Simulation summary

Formula, Case, Theory, Remark, ¹⁷⁷Hf isotropic hyperfine parameter a_iso [MHz], Dipolar ¹⁷⁷Hf hyperfine coupling constant T (A∥ = a_iso + 2T) [MHz]
monoclinic HfO2, "N_{O}-Sr_{Hf} associate, charge +2, spin 1/2, on the O site with 3 Hf at a mean 2.08 Å, about C1 symmetry, nucleus: Hf with 7 O at 2.03 to 2.36 Å, 3.24 Å from the atom with the most spin", PBEsol on HSE06 geometries, the isotropic part lacks core polarization, 21.1, 2.19